{"compound": "Ta0.8Si0.2O2.4 glass", "method": "DFT-r2SCAN", "remark": "a learned potential made the glass", "low-frequency dielectric constant": 15.8}
{"compound": "amorphous Ta73Al27 oxide", "method": "DFT-r2SCAN", "remark": "a learned potential made the glass", "low-frequency dielectric constant": 14.0}
{"compound": "amorphous Ge38As7Se55", "method": "r2SCAN+rVV10", "remark": "a learned potential made the glass", "mass density (ρ) [g/cm^3]": 4.516, "Young's modulus E [GPa]": 22.6, "mean coordination number": 2.81, "mean nearest-neighbour bond distance [Å]": 2.424, "formation energy per atom [eV per atom]": -0.149}
{"compound": "non-crystalline Fe0.44B0.3Co0.18Cr0.08", "method": "DFT-r2SCAN", "remark": "a learned potential made the glass", "mass density (ρ) [g/cm^3]": 7.251, "mean coordination number": 12.0, "mean nearest-neighbour bond distance [Å]": 2.400, "formation energy per atom [eV per atom]": -0.00102}
{"compound": "Si0.5Zr0.3Hf0.2Ox glass", "method": "r2SCAN+rVV10", "remark": "a learned potential made the glass", "mass density (ρ) [g/cm^3]": 4.327, "Young's modulus E [GPa]": 80.8, "mean number of nearest neighbours around a cation": 4.93, "mean nearest-neighbour bond distance [Å]": 1.904, "formation energy per atom [eV per atom]": -3.27}
{"compound": "Hf0.75Ta0.15Al0.1O2.02 glass", "method": "r2SCAN+rVV10", "remark": "a learned potential made the glass", "mass density (ρ) [g/cm^3]": 8.876, "Young's modulus E [GPa]": 150, "mean number of nearest neighbours around a cation": 6.29, "mean nearest-neighbour bond distance [Å]": 2.075, "formation energy per atom [eV per atom]": -3.58}
{"compound": "Hf0.59Nb0.26Ge0.15O2.13 glass", "method": "r2SCAN with HSE06's shift", "remark": "a learned potential made the glass", "calculated Tauc gap [eV]": 4.39, "index of refraction (n) for 633 nm light": 2.091}
{"compound": "amorphous Si31Te37Se32", "method": "r2SCAN with HSE06's shift", "remark": "a learned potential made the glass; this method failed a lab check: Tauc gap, between like materials", "calculated Tauc gap [eV]": 1.53}
{"compound": "Ta0.59La0.26Hf0.15O2.17 glass", "method": "r2SCAN with HSE06's shift", "remark": "a learned potential made the glass", "calculated Tauc gap [eV]": 4.95, "index of refraction (n) for 633 nm light": 2.053}
{"compound": "silicon-nitrogen-hydrogen glass (45 at.% Si, 15 at.% N and 40 at.% H, density 2.065 g/cm³)", "method": "r2SCAN with HSE06's shift", "remark": "a learned potential made the glass; this method failed a lab check: refractive index", "index of refraction (n) for 633 nm light": 2.737}
{"compound": "amorphous Si63Sr21Y9Zr7 oxynitride with 17% N", "method": "r2SCAN with HSE06's shift", "remark": "a learned potential made the glass", "calculated Tauc gap [eV]": 4.61, "index of refraction (n) for 633 nm light": 1.734}
{"compound": "hafnium oxynitride glass (HfO1.769N0.154)", "method": "DFT-r2SCAN", "remark": "a learned potential made the glass", "low-frequency dielectric constant": 20.8}
{"compound": "Nb0.76Ta0.24Ox glass", "method": "r2SCAN+rVV10", "remark": "a learned potential made the glass", "mean number of nearest neighbours around a cation": 5.54, "mean nearest-neighbour bond distance [Å]": 1.950, "formation energy per atom [eV per atom]": -2.88}
{"compound": "amorphous Si85La15 oxide", "method": "DFT-HSE06", "remark": "a learned potential made the glass", "calculated band gap including tail states [eV]": 5.88}
{"compound": "Ge0.49Se0.22S0.18Te0.11 glass", "method": "r2SCAN+rVV10", "remark": "a learned potential made the glass", "mass density (ρ) [g/cm^3]": 4.567, "Young's modulus E [GPa]": 31.1, "mean coordination number": 2.95, "mean nearest-neighbour bond distance [Å]": 2.480, "formation energy per atom [eV per atom]": -0.101}
{"compound": "amorphous Hf54Ge21Nb16Si9 oxide", "method": "r2SCAN with HSE06's shift", "remark": "a learned potential made the glass", "calculated Tauc gap [eV]": 4.67, "index of refraction (n) for 633 nm light": 1.970}
{"compound": "Se0.6Ge0.33As0.07 glass", "method": "a learned potential", "mass density (ρ) [g/cm^3]": 4.247, "number density n [atoms/nm³]": 33.39, "mean coordination number": 2.744}
{"compound": "Se0.5Ge0.28Te0.14Ga0.08 glass", "method": "r2SCAN+rVV10", "remark": "a learned potential made the glass", "mass density (ρ) [g/cm^3]": 4.626, "Young's modulus E [GPa]": 20.3, "mean coordination number": 2.80, "mean nearest-neighbour bond distance [Å]": 2.458, "formation energy per atom [eV per atom]": -0.220}
{"compound": "amorphous Si40C29H20N11 at 2.133 g/cm³", "method": "r2SCAN with HSE06's shift", "remark": "a learned potential made the glass; this method failed a lab check: refractive index", "index of refraction (n) for 633 nm light": 2.312}
{"compound": "S0.41As0.31Se0.28 glass", "method": "r2SCAN+rVV10", "remark": "a learned potential made the glass", "mass density (ρ) [g/cm^3]": 3.499, "Young's modulus E [GPa]": 15.0, "mean coordination number": 2.30, "mean nearest-neighbour bond distance [Å]": 2.310, "formation energy per atom [eV per atom]": -0.0102}
{"compound": "Se0.78As0.17Ge0.05 glass", "method": "r2SCAN with HSE06's shift", "remark": "a learned potential made the glass; this method failed a lab check: Tauc gap, between like materials", "calculated Tauc gap [eV]": 1.61}
{"compound": "non-crystalline Fe0.74Si0.13Zr0.07Ta0.06", "method": "DFT-r2SCAN", "remark": "a learned potential made the glass", "mass density (ρ) [g/cm^3]": 7.936, "mean coordination number": 12.4, "mean nearest-neighbour bond distance [Å]": 2.644, "formation energy per atom [eV per atom]": -0.0425}
{"compound": "amorphous Sn31Ge28In22Ga19 oxide", "method": "r2SCAN+rVV10", "remark": "a learned potential made the glass", "mass density (ρ) [g/cm^3]": 5.770, "Young's modulus E [GPa]": 99.4, "mean number of nearest neighbours around a cation": 5.19, "mean nearest-neighbour bond distance [Å]": 1.992, "formation energy per atom [eV per atom]": -1.78}
{"compound": "silicon-carbon-nitrogen-hydrogen glass (30 at.% Si, 19 at.% C, 21 at.% N and 30 at.% H, density 1.930 g/cm³)", "method": "DFT-r2SCAN", "remark": "a learned potential made the glass", "low-frequency dielectric constant": 5.59}